Computed values

YRuSn2 in #63
functional: r²SCAN
average volume per atom: 21.6 Å3/atom

ErCrO3 in #62
functional: r²SCAN
crystal density: 8.30 g/cm^3
energy relative to competing phases: -53 meV per atom

Ca3MgO in Pm-3m
functional: r²SCAN
average volume per atom: 24.4 Å3/atom

Y3GeN2 in #194
functional: r²SCAN
crystal density: 5.76 g/cm^3
energy relative to competing phases: 106 meV per atom
cohesive energy (E_coh): 5.83 eV/atom
DOS(EF): 0.18 per eV per atom

ordered As2Te2.5Se0.5 in #8
functional: HSE06 with spin-orbit coupling
calculated VBM–CBM gap: 0.40 eV

SrRh4As2 in P42/mnm, (110) surface
functional: r²SCAN
workfunction: 2.61 eV

Nb3Al2N in P4132, neutral N vacancy, N-rich
functional: r²SCAN
E_f: 3.35 eV

Na8Si7O18(10-14) in #166
functional: r²SCAN+rVV10
remark: a learned potential puts a cut that couldn't be used 1.67 J/m² lower
E_vac − E_CBM (semilocal DFT): 1.03 eV
semilocal IP: 6.38 eV

InGaAl2O6 in #33
functional: r²SCAN
K0: 140 GPa

MgTiF6 in #225, NM calculation
functional: PBE0
calculated VBM–CBM gap: 7.74 eV

ordered Y2Te2.5S0.5(100) in #12
functional: r²SCAN+rVV10
workfunction: 4.95 eV

Hf16C5N3 in #166
functional: r²SCAN
largest atomic magnetic moment: 0.02 Bohr magnetons
net magnetization: 0.03 T
absolute spin polarisation at the Fermi level: 25 %

W3B(041) in #63
functional: r²SCAN
workfunction: 4.45 eV

La3TiBi5 in #193
functional: r²SCAN+rVV10
calculated VBM–CBM gap: 0.00 eV

Th2ScGa2 in P4/mbm
functional: r²SCAN
average volume per atom: 25.4 Å3/atom

2H-TaS2
functional: r²SCAN+rVV10
crystal density: 6.96 g/cm^3
energy relative to competing phases: -12 meV per atom
observed: density = 6.86 g/cm³ (hexagonal)